Simulation summary

Within HSE06, CsCuC2 (P4/mmm) is found to have a bulk elastic modulus of 26 GPa.

GeSc2Te4 (R-3m) (under biaxial strain of +1.5% in the (0001) plane, other dimensions fixed) was studied in LDA (remark: without LO-TO splitting), where its highest Γ-point phonon frequency equals 244 cm⁻¹.

Within r2SCAN, Ga5N2P3 (Imm2) is found to have an E_f of -0.4 eV per atom.

Hf3V3C5N (P4/mmm) was studied in r2SCAN+D3(BJ) (remark: doubtful), where its spin polarization near EF equals 33.75 %.

Rb2InBiI6 (R-3) (-2.4% isotropic strain within the (11-20) plane) was studied in PBEsol (remark: doubtful), where its one-third of the trace of the high-frequency dielectric tensor equals 7.486 and its n∞ (orientational average) equals 2.736.

FeCuC5N6O (I4mm) (+2.4% isotropic strain within the (001) plane) was studied in SevenNet-l3i5+D3(BJ) (machine-learned potential) (remark: doubtful: it relaxed to a cell whose proportions differ from the given one's by over 8%), where its wavenumber of the lowest-lying optical phonon at the Brillouin zone centre (negative if imaginary) equals 60.93 cm⁻¹.

Within r2SCAN, MgZn2C3N6 (C2/m) is found to have a mean interatomic distance between magnesium and its 6 nearest neighbouring atoms of 2.182 Å and a mean interatomic distance between zinc and its 6 nearest neighbouring atoms of 2.180 Å.

MgZn2Sn3O6 (Fmm2) was studied in PBEsol, where its frequency of the highest optical mode at Γ in the computed cell equals 603.4 cm⁻¹ and its formation energy referenced to the I4mm phases of MgSnO2 and ZnSnO2 equals 6.930 meV/atom.

Cd4Bi2O (I4/mmm) was studied in HSE06, where its average DOS within approximately ±0.2 eV of the Fermi level equals 0.205 states/eV per atom.

Within AM05, CuIn4Sb4S (R3m) is found to have an average DOS within approximately ±0.2 eV of the Fermi level of 0.505 states/eV per atom.

Within r2SCAN, BaAl2S4 (I422) is found to have an electron effective mass of 0.64 m₀.

Ti2Rh (Fd-3m) was studied in PBEsol+DMFT, where its largest paramagnetic-state d-shell local moment at long times equals 0.299 μ_B, its max. instantaneous d moment equals 1.665 μ_B and its mass enhancement factor equals 1.274.